{"compound": "GeB4Se4", "space_group": "I-4", "method": "r²SCAN+rVV10", "ρ_calc [g/cm3]": 5.12, "energy relative to competing phases [meV per atom]": 192, "energy of cohesion [eV atom⁻¹]": 4.50}